Computed values

compound	symmetry	case	functional	remark	result	lab value
ordered In0.5Ga0.5Se	C2/m	-	HSE06+D3	-	average interlayer spacing 8.417 angstrom	-
Mn2AlSi	-	(100)-oriented film, about 8 Å thick (on the ordered crystal's own axes)	PBEsol	-	unit-cell edge length a 3.728 angstrom; length of lattice vector b 6.825 angstrom; average nearest-neighbor distance 2.492 angstrom; vertical height h between the lowest and highest atoms 6.054 angstrom	-
Hf2MoZn2	Cmmm	titanium substitutional on molybdenum (TiMo), 1 in 7	r2SCAN+SOC	doubtful: it includes the strain energy of another functional's geometry	energy of substitution 0.0 eV	-
TiCoNi2Si2	P21/m	-	HSE06	-	density of states N(E) averaged over approximately E_F ± 0.4 eV 0.400 states/eV per atom	-
LaGa	Cmcm	-	LDA	doubtful: it includes the strain energy of another functional's geometry	enthalpy of formation -0.6 eV/atom	-
Mg4Pd3Au(11-20) slab	R-3m	11.2 Å film	r2SCAN	-	workfunction 4.1 eV	-
Rb4BeP2	-	(11-20)-oriented film, about 9 Å thick (on the ordered crystal's own axes), with Cd for the outermost Be	HSEsol	-	calculated electronic band gap 0.9 eV	-
Hf2B3(100) slab	Cmcm	6.9 Å film	r2SCAN	-	average nearest-neighbor distance 2.057 angstrom; slab thickness between the outermost nuclei 5.305 angstrom; minimum interatomic distance 1.783 angstrom	-
Ta2VO6	P-31m	(11-20) surface, 5.2 Å film	HSE06	-	magnetic moment per atom 0.3 μB per atom	-
Mg2Zn2S3Te(010) slab	Cm	10.0 Å film	PBEsol	-	surface energy 0.4 J/m^2	-
CoP2O7	C2	neutral missing phosphorus atom (VP), 30-atom cell	PBEsol	-	density of states N(E) averaged over approximately E_F ± 0.4 eV 0.343 states/eV per atom; spin polarisation in the vicinity of the Fermi level -33.49 %; total spin magnetic moment of the cell 7.99 μ_B; maximum local spin moment 1.063 μ_B	-
ordered HgS0.4Te0.6(100) slab	I-4m2	8.9 Å film	HSEsol	doubtful: the cells may differ in a second way, such as a distortion that only some of them made, so their differences needn't come from the stated change	calculated minimum vertical band gap 1.034 eV	-
SnGeSe4	P-42c	-	r2SCAN+D3(BJ)	-	average electron effective mass 0.18 m_e	-
V2Mo3Cr4(10-10) slab	P-3m1	10.9 Å film	LDA	doubtful: it includes the strain energy of another functional's geometry	surface energy 3.6 J/m^2	-
ordered Sr0.5Ca0.5S	I41/amd	-	vdW-DF-C09	-	average volume per atom 25 Å3/atom	-
V2CGe(11-20) slab	R3m	8.8 Å film	HSE12s	-	calculated electronic band gap 0.0 eV	bulk V2CGe (MAX phase, P63/mmc): band gap 0 eV (a metal, no gap)
TaAs2	-	(101)-oriented film, about 10 Å thick, with Ge for the outermost As	r2SCAN	-	density of states N(E) averaged over approximately E_F ± 0.2 eV 0.349 states/eV per atom	-
ScTi2N3	Immm	-	r2SCAN	-	unit-cell edge length a 3.050 angstrom; length of lattice vector b 4.328 angstrom; lattice constant c 9.164 angstrom; mass density 5.015 g cm⁻³; average nearest-neighbor distance 2.136 angstrom; minimum interatomic distance 2.125 angstrom	-
NaAuO2	P21/m	potassium substitutional on sodium (KNa), 1 in 8	MACE-MPA-0 (machine-learned potential)	-	energy of substitution 0.0 eV	-
Ti2CuH2	I4/mmm	-	LDA	doubtful: it includes the strain energy of another functional's geometry	enthalpy of formation -0.4 eV/atom	-
NiFe2Se4	C2/m	-	PBEsol+DMFT	-	largest persistent d-electron local moment in the paramagnet 0.694 μ_B; maximum instantaneous local moment of a d shell 1.852 μ_B; quasiparticle mass enhancement 1.735	-
LaBiAl2O6	Imm2	phosphorus substitutional on oxygen (PO) (site 2 of 3), 2.78% P	r2SCAN+D3(BJ)	-	total spin magnetic moment of the cell 1 μ_B; maximum local spin moment 0.258 μ_B	-
CoPt2Cu(110) slab	P4/mmm	5.7 Å film	HSE06	doubtful: the cells may be in different spin or electronic states, so their differences needn't come from the stated change	density of states N(E) averaged over approximately E_F ± 0.2 eV 0.327 states/eV per atom; spin polarisation in the vicinity of the Fermi level -29.04 %; maximum local spin moment 2.588 μ_B	-
La3CoGa3Ge2(10-10) slab	P-62m	18.6 Å film	SOGGA	doubtful: it includes the strain energy of another functional's geometry	surface energy 1.0 J/m^2	-
InGa2AlSe4	P3m1	neutral Al-on-Se antisite (site 3 of 8), 48-atom cell	B3PW91	doubtful: the k-mesh, or the interpolation on it, may be too coarse	calculated largest eigenvalue gap in the neighborhood of the Fermi level 0.426 eV; total spin magnetic moment of the cell 0.000 μ_B; maximum local spin moment 0.000 μ_B	-
Nb3Mo5	Im-3m	-	r2SCAN+SOC	-	density of states N(E) averaged over approximately E_F ± 0.4 eV 0.547 states/eV per atom	-
FePd3Cu(001) slab	Cmcm	7.7 Å film	LDA	-	density of states N(E) averaged over approximately E_F ± 0.2 eV 0.847 states/eV per atom; spin polarisation in the vicinity of the Fermi level -61.94 %; maximum local spin moment 3.181 μ_B	-
ZrIrPdAl(110) slab	F-43m	9.0 Å film	r2SCAN+rVV10	-	workfunction 4.2 eV	-
CdHg4Se4Te(100) slab	I-4m2	4.4 Å film	SCAN+rVV10	doubtful: it includes the strain energy of another functional's geometry	surface energy 0.2 J/m^2	-
HfNb3CN2	C2	antimony substitutional on niobium (SbNb) (site 3 of 3), 1 in 15	optB88-vdW	-	density of states N(E) averaged over approximately E_F ± 0.4 eV 0.409 states/eV per atom	-
FeZrBr6	C2/m	Cr substituting for Fe, 1 in 4	HSE06	-	calculated largest eigenvalue gap in the neighborhood of the Fermi level 1.480 eV; calculated highest occupied to lowest unoccupied eigenvalue gap 0.904 eV; total spin magnetic moment of the cell 0.000 μ_B; maximum local spin moment 3.703 μ_B	-
AgAlTeSe	I212121	-	PET-OMat-S+D3(BJ) (machine-learned potential)	-	isotropic shear modulus μ (Hill approximation) 13.80 GPa; Young's modulus E in the Hill approximation 38.02 GPa; highest Γ-point phonon frequency of the simulation cell 374.3 cm-1; ΔE_mix vs. P-4m2 AgAlSe2 and P-4m2 AgAlTe2 6.034 meV/atom; polycrystalline Poisson's ratio ν (Hill average) 0.377; polycrystalline longitudinal elastic wave velocity v_l 3.650 km/s	-